First-principles data

Task: estimate the PBEsol on HSE06 geometries result for a nearest-neighbor Ge$_{La}$–Si$_{La}$ pair in hexagonal lanthanum(III) oxide (charge -1, spin 1/2, about C1 symmetry, nucleus: La with 7 O at 2.39 to 2.88 Å, 3.48 Å from the atom with the most spin) (remark: this charge is never the stable one; the isotropic part lacks core polarization).
Answer: isotropic ¹³⁹La hyperfine coupling a 59.7 MHz and axial ¹³⁹La hyperfine coupling b (A∥ = a + 2b) 12.6 MHz